[PBEsol] Mg6Si2N (Fm-3m) (remark: without LO-TO splitting): highest-frequency Γ mode without LO–TO splitting = 534 cm-1
[MACE-MPA-0 (machine-learned potential)] Ga₂ZrHf (I4₁md) (remark: without LO-TO splitting): highest-frequency Γ mode without LO–TO splitting = 209 cm-1